DFT results

compound & theory & Hirshfeld charge of W in the first reactant [e] & separation between the P and H atoms of the second reactant's reacting bond [angstrom] & Mayer bond order of the reacting P-H bond in the second reactant & Hirshfeld partial charge on the P atom of the second reactant [e] \\
\hline
gas-phase reaction of W(CO)₅ with PH₃ giving the oxidative-addition product WH(PH₂)(CO)₅ & ωB97X-D3(BJ) & 0.13 & 1.42 & 0.98 & 0.02 \\